{"compound": "amorphous indium zinc oxide with an atomic In:Zn ratio of 2:1", "system": "O atom (bonded to 2 In and 1 Zn; 3.27 Å from the defect) at an O vacancy (charge +2; the missing O was bonded to 3 In; nearest metals In at 2.1 Å, In at 2.6 Å, In at 3.4 Å, In at 3.5 Å and In at 3.5 Å)", "method": "HSE06 on r²SCAN geometries", "remark": "such values missed their lab check; a learned potential made the glass", "oxygen-17 quadrupolar coupling C_Q [MHz]": 5.29}
{"compound": "reduced-density amorphous InGaZnO4 (ρ = 5.53 g cm⁻³)", "system": "O atom (bonded to 2 In and 1 Zn; to 1 In, 1 Ga and 1 Zn without the defect; 1.57 Å from the defect) at an O vacancy (charge +2; the missing O was bonded to 3 In and 1 Ga; nearest metals In at 1.7 Å, Ga at 2.5 Å, In at 2.5 Å, In at 2.6 Å and Zn at 3.0 Å)", "method": "LAK on r²SCAN geometries", "remark": "such values missed their lab check; a learned potential made the glass; includes a lasting rearrangement of the glass", "oxygen-17 quadrupolar coupling C_Q [MHz]": 4.78}
{"compound": "amorphous indium zinc oxide with an atomic In:Zn ratio of 1:5", "system": "O atom (bonded to 1 In and 3 Zn; 2.78 Å from the defect) at an O vacancy holding two H (charge 0; as two H on metals; the missing O was bonded to 1 In and 3 Zn; nearest metals Zn at 2.0 Å, Zn at 2.1 Å, In at 2.4 Å, Zn at 2.6 Å and Zn at 2.6 Å)", "method": "HSE06 on r²SCAN geometries", "remark": "such values missed their lab check; a learned potential made the glass", "oxygen-17 quadrupolar coupling C_Q [MHz]": 3.25}
{"compound": "a-In–Ga–Zn–O with cation ratio In:Ga:Zn = 1:2:1", "system": "O atom (bonded to 1 Ga and 2 Zn; 2.12 Å from the defect) at an O vacancy (charge +2; the missing O was bonded to 1 In and 2 Ga; nearest metals In at 1.8 Å, Ga at 2.1 Å, Ga at 2.9 Å, Zn at 3.2 Å and Ga at 3.3 Å)", "method": "LAK on r²SCAN geometries", "remark": "such values missed their lab check; a learned potential made the glass", "oxygen-17 quadrupolar coupling C_Q [MHz]": -2.22}
{"compound": "amorphous In-Ga-Zn oxide (In:Ga:Zn = 2:1:1)", "system": "O atom (bonded to 4 In; to 3 In without the defect; 2.98 Å from the defect) at an O vacancy holding two H (charge +2; as one H on metal and a hydroxyl; the missing O was bonded to 3 In; nearest metals In at 1.9 Å, In at 2.1 Å, In at 2.3 Å, In at 3.1 Å and Ga at 3.3 Å)", "method": "LAK on r²SCAN geometries", "remark": "such values missed their lab check; a learned potential made the glass", "oxygen-17 quadrupolar coupling C_Q [MHz]": 3.25}
{"compound": "a-In–Ga–Zn–O with cation ratio In:Ga:Zn = 2:1:2", "system": "O atom (bonded to 1 Ga and 3 Zn at 1.84 to 2.04 Å), non-defective cell, melt-quench realization 3", "method": "DFT-r2SCAN", "remark": "such values missed their lab check; a learned potential made the glass; the sign means little, as η is near 1", "oxygen-17 quadrupolar coupling C_Q [MHz]": 2.16, "η (EFG)": 0.98}
{"compound": "amorphous Ga2O3 (a-Ga2O3)", "system": "O atom (neighbours Ga at 1.80 Å (which has 4 O), Ga at 1.82 Å (4 O), Ga at 2.34 Å (4 O); 3.01 Å from the defect) at an O vacancy (charge 0; the missing O was bonded to 3 Ga; nearest metals Ga at 1.1 Å, Ga at 1.7 Å, Ga at 2.6 Å, Ga at 3.1 Å and Ga at 3.5 Å)", "method": "LAK on r²SCAN geometries", "remark": "such values missed their lab check; a learned potential made the glass", "oxygen-17 quadrupolar coupling C_Q [MHz]": 5.19, "η (EFG)": 0.73}
{"compound": "amorphous indium gallium oxide with an atomic In:Ga ratio of 1:1", "system": "O atom (bonded to 4 In; 3.76 Å from the defect) at an O vacancy (charge +2; the missing O was bonded to 2 In and 1 Ga; nearest metals Ga at 2.5 Å, In at 2.5 Å, In at 2.6 Å, Ga at 2.7 Å and In at 3.4 Å)", "method": "DFT-r2SCAN", "remark": "such values missed their lab check; a learned potential made the glass", "oxygen-17 quadrupolar coupling C_Q [MHz]": 2.77, "η (EFG)": 0.86}